sodium ferrite (R-3m, #166) (+1.6% uniaxial strain along [0001]) was studied in HSE03 (remark: doubtful: the run may have ended in a false, metastable or unconverged electronic or spin state), where its magnetization M equals 0.25 μ_B/atom. TiErC4 (Pmmm, #47) was studied in DFT (PBEsol), where its mean atomic volume equals 9.2 Å^3/atom.